Relaxed structures from a DFT study of Mo on Ge's site in Ge (Fd-3m)

They can include metastable forms and reference structures, such as a clean host or a free molecule. Learned potentials proposed many of the starting structures, and made any amorphous part.

A periodic cell (Ge255Mo, net moment 2 μB), relaxed in r2SCAN:
256
Lattice="-11.352 11.352 11.352 11.352 -11.352 11.352 11.352 11.352 -11.352" pbc="T T T"
Ge 9.913 12.751 -9.913
Ge 8.513 8.512 -8.513
Ge 11.35 11.34 -8.502
Ge 8.502 14.189 -8.502
Ge 7.093 7.094 -7.094
Ge 12.771 7.094 -7.094
Ge 9.93 9.922 -7.084
Ge 7.084 12.769 -7.084
Ge 8.514 5.675 -5.676
Ge 14.189 5.675 -5.676
Ge 5.675 8.513 -5.675
Ge 11.354 8.508 -5.67
Ge 8.513 11.351 -5.674
Ge 5.669 14.192 -5.67
Ge 7.095 4.257 -4.257
Ge 12.77 4.256 -4.256
Ge 4.256 7.095 -4.256
Ge 9.932 7.091 -4.253
Ge 7.093 9.932 -4.255
Ge 4.253 12.77 -4.253
Ge 8.513 2.838 -2.838
Ge 14.19 2.838 -2.838
Ge 5.676 5.676 -2.838
Ge 11.352 5.674 -2.836
Ge 2.838 8.515 -2.838
Ge 8.514 8.514 -2.837
Ge 5.676 11.353 -2.837
Ge 2.835 14.191 -2.836
Ge 7.094 1.419 -1.419
Ge 12.771 1.42 -1.418
Ge 18.446 1.418 -1.42
Ge 4.257 4.258 -1.42
Ge 9.932 4.256 -1.418
Ge 15.609 4.257 -1.418
Ge 1.419 7.096 -1.42
Ge 7.095 7.095 -1.419
Ge 12.77 7.095 -1.418
Ge 4.257 9.934 -1.419
Ge 9.933 9.933 -1.419
Ge 1.418 12.77 -1.418
Ge 7.095 12.772 -1.419
Ge 4.256 15.609 -1.418
Ge 1.418 18.447 -1.419
Ge 8.513 0 0
Ge 14.19 0 0
Mo 0 2.838 0
Ge 5.675 2.838 0
Ge 11.351 2.838 0
Ge 17.029 2.838 0
Ge 2.849 5.688 0.002
Ge 8.513 5.676 0
Ge 14.19 5.676 0
Ge 0 8.513 0
Ge 5.682 8.52 -0.002
Ge 11.351 8.514 0
Ge 2.837 11.352 0
Ge 8.516 11.354 -0.001
Ge -0.001 14.19 0
Ge 5.675 14.19 0
Ge 2.837 17.028 0
Ge 0 19.867 0
Ge 1.419 -1.42 1.42
Ge 7.095 -1.419 1.419
Ge 12.77 -1.419 1.418
Ge 4.257 1.418 1.42
Ge 9.932 1.42 1.418
Ge 15.609 1.419 1.419
Ge 1.438 4.277 1.439
Ge 7.094 4.257 1.419
Ge 12.771 4.256 1.418
Ge -1.42 7.096 1.42
Ge 4.268 7.106 1.422
Ge 9.933 7.095 1.418
Ge 1.418 9.933 1.419
Ge 7.098 9.937 1.42
Ge -1.419 12.77 1.418
Ge 4.256 12.771 1.418
Ge 1.418 15.61 1.418
Ge -1.419 18.447 1.419
Ge 2.838 -2.839 2.838
Ge 8.514 -2.838 2.838
Ge 14.189 -2.838 2.837
Ge 5.676 0 2.838
Ge 11.352 0.002 2.836
Ge 17.025 -0.001 2.839
Ge 8.513 2.838 2.838
Ge 14.19 2.838 2.838
Ge 5.677 5.677 2.839
Ge 11.351 5.674 2.836
Ge -2.839 8.515 2.838
Ge 2.838 8.516 2.839
Ge 8.514 8.514 2.837
Ge 0 11.352 2.838
Ge 5.675 11.353 2.837
Ge -2.836 14.191 2.836
Ge 2.835 14.189 2.836
Ge -0.001 17.028 2.838
Ge 2.85 2.839 2.85
Ge 0.001 5.688 2.85
Ge 7.093 -4.256 4.256
Ge 12.771 -4.257 4.256
Ge 4.256 -1.419 4.257
Ge 9.932 -1.415 4.253
Ge 15.607 -1.42 4.258
Ge 1.419 1.418 4.258
Ge 7.095 1.419 4.258
Ge 12.77 1.42 4.257
Ge -1.42 4.258 4.258
Ge 4.268 4.259 4.268
Ge 9.933 4.256 4.257
Ge 15.608 4.257 4.258
Ge -4.257 7.095 4.257
Ge 1.421 7.106 4.268
Ge 7.096 7.096 4.258
Ge 12.771 7.091 4.253
Ge -1.42 9.934 4.258
Ge 4.257 9.935 4.258
Ge 9.932 9.933 4.256
Ge -4.254 12.77 4.253
Ge 1.418 12.771 4.257
Ge 7.094 12.771 4.256
Ge -1.419 15.609 4.257
Ge 4.253 15.61 4.253
Ge 8.513 -5.675 5.674
Ge 14.19 -5.676 5.676
Ge 5.675 -2.837 5.676
Ge 11.354 -2.832 5.67
Ge 2.838 0 5.677
Ge 8.514 0.001 5.676
Ge 14.189 0.001 5.676
Ge 0 2.838 5.675
Ge 5.682 2.836 5.682
Ge 11.351 2.838 5.676
Ge -2.839 5.676 5.677
Ge 2.838 5.677 5.678
Ge 8.514 5.675 5.676
Ge 14.189 5.675 5.676
Ge -5.676 8.513 5.676
Ge -0.003 8.52 5.683
Ge 5.676 8.515 5.677
Ge 11.349 8.508 5.67
Ge -2.838 11.353 5.676
Ge 2.837 11.353 5.676
Ge 8.513 11.352 5.676
Ge -5.67 14.192 5.67
Ge -0.001 14.19 5.676
Ge 5.669 14.188 5.67
Ge 12.771 -7.094 7.094
Ge 4.255 -4.256 7.094
Ge 9.93 -4.246 7.084
Ge 1.419 -1.419 7.096
Ge 7.093 -1.417 7.094
Ge 12.771 -1.418 7.095
Ge -1.419 1.419 7.095
Ge 4.257 1.419 7.096
Ge 9.933 1.419 7.096
Ge -4.258 4.257 7.096
Ge 1.418 4.257 7.095
Ge 7.098 4.258 7.099
Ge 12.77 4.257 7.096
Ge -7.094 7.093 7.094
Ge -1.42 7.095 7.096
Ge 4.257 7.096 7.097
Ge 9.932 7.094 7.095
Ge -4.256 9.932 7.094
Ge 1.419 9.937 7.099
Ge 7.095 9.933 7.096
Ge 12.773 9.922 7.084
Ge -7.084 12.769 7.084
Ge -1.419 12.772 7.096
Ge 4.256 12.771 7.095
Ge 7.084 15.611 7.084
Ge 5.673 -5.675 8.513
Ge 11.35 -5.664 8.502
Ge 2.837 -2.838 8.515
Ge 8.513 -2.836 8.513
Ge -0.001 0 8.514
Ge 5.676 0.001 8.515
Ge 11.351 0 8.514
Ge -2.838 2.838 8.514
Ge 2.837 2.838 8.514
Ge 8.516 2.837 8.516
Ge -5.677 5.675 8.515
Ge 0 5.676 8.514
Ge 5.675 5.675 8.515
Ge 11.352 5.676 8.514
Ge -8.514 8.512 8.513
Ge -2.838 8.514 8.515
Ge 2.837 8.514 8.515
Ge 8.513 8.513 8.514
Ge 11.353 11.34 8.502
Ge -5.674 11.351 8.513
Ge -0.001 11.354 8.516
Ge 5.675 11.352 8.514
Ge -8.502 14.189 8.502
Ge 8.502 14.191 8.502
Ge 9.913 -7.075 9.914
Ge 7.083 -4.246 9.931
Ge 4.253 -1.415 9.932
Ge 9.933 -1.419 9.933
Ge 1.418 1.42 9.932
Ge 7.095 1.419 9.934
Ge -1.419 4.256 9.932
Ge 4.256 4.256 9.933
Ge 9.933 4.258 9.934
Ge -4.254 7.091 9.932
Ge 1.418 7.095 9.933
Ge 7.094 7.094 9.933
Ge -7.084 9.922 9.931
Ge -1.419 9.933 9.934
Ge 4.256 9.933 9.933
Ge 9.932 9.932 9.932
Ge -9.914 12.751 9.913
Ge 5.669 8.508 11.35
Ge 8.502 -5.664 11.351
Ge 5.669 -2.832 11.354
Ge 2.835 0.002 11.353
Ge 8.514 0 11.352
Ge -0.001 2.838 11.352
Ge 5.675 2.838 11.352
Ge -2.836 5.674 11.353
Ge 2.835 5.674 11.351
Ge 8.514 5.676 11.352
Ge -5.67 8.508 11.354
Ge 0 8.514 11.352
Ge -8.503 11.34 11.351
Ge 8.502 11.34 11.354
Ge 7.094 -7.094 12.772
Ge 4.256 -4.257 12.771
Ge 1.418 -1.419 12.771
Ge 7.094 -1.418 12.771
Ge -1.419 1.42 12.772
Ge 4.256 1.42 12.771
Ge -4.257 4.256 12.771
Ge 1.418 4.256 12.772
Ge 7.095 4.257 12.77
Ge -7.095 7.094 12.771
Ge -1.419 7.095 12.771
Ge 4.253 7.091 12.772
Ge 7.084 9.922 12.773
Ge 5.675 -5.676 14.19
Ge 2.837 -2.838 14.189
Ge 0 0 14.19
Ge 5.675 0.001 14.189
Ge -2.838 2.838 14.19
Ge 2.837 2.838 14.19
Ge -5.676 5.675 14.189
Ge -0.001 5.676 14.19
Ge 5.676 5.675 14.189
Ge 4.257 -1.42 15.608
Ge 1.418 1.419 15.609
Ge -1.419 4.257 15.609
Ge 4.257 4.257 15.608
Ge 2.838 -0.001 17.026
Ge 0 2.838 17.029
Ge -1.42 1.418 18.446

A periodic cell (Ge255Mo, charge -1, net moment 1 μB), relaxed in r2SCAN:
256
Lattice="-11.352 11.352 11.352 11.352 -11.352 11.352 11.352 11.352 -11.352" pbc="T T T"
Ge 8.51 8.51 -8.511
Ge 11.33 11.344 -8.514
Ge 8.503 14.195 -8.504
Ge 7.092 7.092 -7.093
Ge 12.772 7.095 -7.094
Ge 9.936 9.917 -7.086
Ge 7.088 12.773 -7.089
Ge 8.511 5.673 -5.673
Ge 14.189 5.676 -5.675
Ge 5.673 8.512 -5.674
Ge 11.35 8.504 -5.667
Ge 8.515 11.349 -5.68
Ge 5.671 14.19 -5.672
Ge 7.091 4.257 -4.254
Ge 12.771 4.256 -4.255
Ge 4.254 7.094 -4.255
Ge 9.932 7.089 -4.25
Ge 7.095 9.934 -4.258
Ge 12.77 9.93 -4.257
Ge 4.253 12.772 -4.254
Ge 4.257 18.444 -4.258
Ge 8.509 2.836 -2.836
Ge 14.192 2.84 -2.835
Ge 5.671 5.675 -2.833
Ge 11.351 5.672 -2.833
Ge 2.834 8.51 -2.834
Ge 8.513 8.514 -2.837
Ge 5.675 11.352 -2.838
Ge 2.835 14.191 -2.835
Ge 2.839 19.862 -2.84
Ge 1.424 1.442 -1.425
Ge 7.087 1.42 -1.416
Ge 12.772 1.421 -1.416
Ge 4.247 4.266 -1.413
Ge 9.929 4.255 -1.416
Ge 15.614 4.256 -1.416
Ge 1.418 7.089 -1.418
Ge 7.093 7.098 -1.419
Ge 12.771 7.093 -1.417
Ge 4.256 9.933 -1.42
Ge 9.933 9.934 -1.419
Ge 1.417 12.77 -1.418
Ge 7.096 12.772 -1.42
Ge 4.256 15.609 -1.418
Ge 1.417 18.449 -1.417
Ge 8.509 0 0
Ge 14.192 0 0.001
Ge 19.865 -0.008 0.022
Mo -0.001 2.838 0
Ge 5.664 2.838 0
Ge 11.351 2.838 0.001
Ge 17.037 2.838 0.001
Ge 2.837 5.684 0.022
Ge 8.509 5.676 0.001
Ge 14.192 5.675 0.001
Ge -0.001 8.509 0
Ge 5.683 8.524 0.001
Ge 11.351 8.514 0.001
Ge 2.837 11.351 0.001
Ge 8.517 11.356 0.001
Ge -0.001 14.19 0
Ge 5.676 14.19 0
Ge 2.837 17.029 0
Ge -0.001 19.871 0
Ge 1.418 -1.414 1.419
Ge 7.093 -1.422 1.42
Ge 12.771 -1.418 1.418
Ge -1.426 1.443 1.426
Ge 4.248 1.41 1.414
Ge 9.929 1.421 1.418
Ge 15.614 1.42 1.417
Ge 1.423 4.233 1.426
Ge 7.087 4.256 1.417
Ge 12.772 4.255 1.418
Ge -1.42 7.089 1.419
Ge 4.264 7.111 1.415
Ge 9.931 7.093 1.418
Ge 1.417 9.931 1.418
Ge 7.1 9.939 1.42
Ge -1.42 12.77 1.419
Ge 4.256 12.77 1.419
Ge 1.417 15.61 1.419
Ge -1.419 18.449 1.418
Ge 2.834 -2.834 2.835
Ge 8.513 -2.839 2.838
Ge 14.188 -2.838 2.838
Ge 5.671 0.001 2.834
Ge 11.351 0.004 2.834
Ge 17.031 -0.003 2.837
Ge 2.846 2.833 2.848
Ge 8.509 2.84 2.837
Ge 14.192 2.836 2.837
Ge 0.02 5.684 2.838
Ge 5.67 5.679 2.837
Ge 11.351 5.672 2.834
Ge -2.836 8.51 2.835
Ge 2.839 8.518 2.841
Ge 8.513 8.513 2.838
Ge -0.001 11.351 2.839
Ge 5.677 11.354 2.84
Ge -2.837 14.191 2.836
Ge 2.835 14.189 2.836
Ge -0.002 17.029 2.839
Ge 1.413 1.41 4.249
Ge -1.415 4.266 4.249
Ge 7.095 -4.258 4.259
Ge 12.77 -4.254 4.258
Ge 4.254 -1.418 4.256
Ge 9.932 -1.413 4.251
Ge 15.609 -1.418 4.257
Ge 7.091 1.418 4.255
Ge 12.771 1.42 4.256
Ge 4.261 4.255 4.263
Ge 9.93 4.256 4.256
Ge 15.61 4.257 4.255
Ge -4.257 7.094 4.256
Ge 1.414 7.111 4.265
Ge 7.092 7.094 4.257
Ge 12.77 7.089 4.251
Ge -1.422 9.933 4.258
Ge 4.257 9.936 4.259
Ge 9.931 9.93 4.258
Ge -4.255 12.772 4.255
Ge 1.417 12.771 4.258
Ge 7.096 12.771 4.26
Ge -1.42 15.609 4.258
Ge 4.253 15.608 4.255
Ge 8.515 -5.673 5.681
Ge 14.184 -5.677 5.68
Ge 5.673 -2.837 5.675
Ge 11.35 -2.828 5.668
Ge 2.832 0.001 5.673
Ge 8.511 0.002 5.674
Ge 14.189 0 5.676
Ge -0.001 2.838 5.666
Ge 5.679 2.838 5.68
Ge 11.351 2.838 5.675
Ge -2.835 5.675 5.673
Ge 2.835 5.679 5.672
Ge 8.513 5.676 5.676
Ge 14.19 5.674 5.674
Ge -5.676 8.513 5.675
Ge -0.001 8.524 5.685
Ge 5.676 8.515 5.678
Ge 11.351 8.504 5.668
Ge -2.839 11.352 5.677
Ge 2.838 11.354 5.679
Ge 8.517 11.353 5.68
Ge -5.673 14.19 5.673
Ge -0.001 14.19 5.678
Ge 5.671 14.19 5.673
Ge 12.765 -7.086 7.104
Ge 4.257 -4.258 7.096
Ge 9.936 -4.241 7.087
Ge 7.092 -1.416 7.094
Ge 12.771 -1.419 7.095
Ge -1.418 1.42 7.089
Ge 4.253 1.419 7.093
Ge 9.932 1.418 7.095
Ge -4.256 4.257 7.093
Ge 1.416 4.256 7.089
Ge 7.097 4.256 7.098
Ge 12.769 4.257 7.095
Ge -1.421 7.098 7.095
Ge 4.255 7.094 7.094
Ge 9.93 7.095 7.095
Ge -4.26 9.934 7.096
Ge 1.418 9.939 7.102
Ge 7.095 9.934 7.097
Ge 12.766 9.917 7.087
Ge -7.091 12.773 7.09
Ge -1.422 12.772 7.097
Ge 4.258 12.77 7.098
Ge 9.937 12.762 7.104
Ge 7.088 15.607 7.09
Ge 5.679 -5.673 8.516
Ge 11.33 -5.668 8.514
Ge 2.836 -2.839 8.515
Ge 8.51 -2.834 8.512
Ge -0.001 0 8.511
Ge 5.672 0.002 8.513
Ge 11.35 -0.001 8.514
Ge -2.837 2.836 8.511
Ge 2.835 2.84 8.511
Ge 8.515 2.837 8.516
Ge -5.675 5.673 8.513
Ge -0.001 5.675 8.511
Ge 5.674 5.676 8.514
Ge 11.351 5.677 8.514
Ge -2.839 8.514 8.515
Ge 2.836 8.513 8.515
Ge 8.516 8.518 8.518
Ge -5.681 11.349 8.516
Ge -0.001 11.356 8.519
Ge 5.678 11.353 8.519
Ge -8.506 14.195 8.505
Ge 8.503 14.185 8.505
Ge 9.926 -7.119 9.927
Ge 7.085 -4.241 9.938
Ge 4.249 -1.412 9.934
Ge 9.933 -1.421 9.935
Ge 1.416 1.421 9.931
Ge 7.093 1.418 9.934
Ge -1.418 4.255 9.931
Ge 4.254 4.256 9.932
Ge 9.932 4.258 9.934
Ge -4.252 7.088 9.934
Ge 1.416 7.093 9.932
Ge 7.093 7.095 9.932
Ge -7.088 9.917 9.938
Ge -1.421 9.934 9.935
Ge 4.256 9.93 9.933
Ge 9.931 9.938 9.934
Ge 7.102 12.762 9.939
Ge 8.513 -5.668 11.331
Ge -8.515 11.344 11.331
Ge 5.666 -2.828 11.352
Ge 2.832 0.004 11.353
Ge 8.512 -0.001 11.352
Ge -0.001 2.838 11.352
Ge 5.673 2.838 11.352
Ge -2.835 5.672 11.353
Ge 2.832 5.672 11.352
Ge 8.512 5.677 11.353
Ge -5.669 8.504 11.352
Ge -0.001 8.514 11.353
Ge 5.666 8.504 11.353
Ge 7.102 -7.086 12.766
Ge 4.256 -4.254 12.772
Ge 1.416 -1.418 12.773
Ge 7.093 -1.419 12.773
Ge -1.418 1.421 12.774
Ge 4.254 1.42 12.773
Ge -4.256 4.256 12.773
Ge 1.416 4.255 12.774
Ge 7.093 4.257 12.771
Ge -7.096 7.095 12.773
Ge -1.419 7.093 12.772
Ge 4.25 7.088 12.771
Ge 7.085 9.917 12.767
Ge 5.678 -5.677 14.186
Ge 2.836 -2.837 14.19
Ge -0.001 0 14.194
Ge 5.674 0 14.191
Ge -2.837 2.84 14.194
Ge 2.835 2.836 14.194
Ge -5.677 5.676 14.191
Ge -0.001 5.675 14.194
Ge 5.672 5.674 14.192
Ge 4.255 -1.418 15.611
Ge 1.416 1.42 15.616
Ge -1.418 4.256 15.616
Ge 4.253 4.258 15.612
Ge 2.835 -0.003 17.033
Ge -0.001 2.838 17.039
Ge 0.019 -0.008 19.866
